Calculated properties

Crystal  Space group  Case  experiment  Theory  Remark  Result
trigonal PbCdSe₂  P3m1, no. 156  -  -  vdW-DF-cx  doubtful  reciprocal of the direction-averaged inverse hole effective mass 0.603 m_e
BaSrZr2O6  Amm2  -3% biaxial strain in the (100) plane  -  DFT-PBEsol  doubtful  reciprocal of the direction-averaged inverse hole effective mass 1.220 m_e
monoclinic HfZrSn₂S₈  C2/m, no. 12  -  -  DFT-PBE  -  reciprocal of the direction-averaged inverse hole effective mass 0.744 m_e
InAl3As4  P-43m  +0.75% uniaxial strain along [001]  -  GLLB-SC  -  reciprocal of the direction-averaged inverse hole effective mass 0.243 m_e
rhombohedral Li₂NbBiO₆  R3, no. 146  -  -  RPBE  -  reciprocal of the direction-averaged inverse hole effective mass 2.292 m_e
hexagonal B₄N₃P  P6̄m2, no. 187  -  -  PBE+D3(BJ)  -  reciprocal of the direction-averaged inverse hole effective mass 0.072 m_e; polycrystalline shear modulus in the Voigt-Reuss-Hill approximation 63.73 GPa; Young's modulus (Voigt–Reuss–Hill average) 159.2 GPa; c11 614.4 GPa; c12 209.0 GPa
rhombohedral LaFeO₃  R3̄c, no. 167  at 6 gigapascals  LaFeO3 (Pnma) at ambient pressure: ordered moment 4.6 μB (for Fe)  DFT-PBE  -  reciprocal of the direction-averaged inverse hole effective mass 0.591 m_e; maximum local spin moment 3.871 Bohr magnetons
tetragonal InBN₂  P4̄m2, no. 115  -  -  WC  -  reciprocal of the direction-averaged inverse hole effective mass 0.292 m_e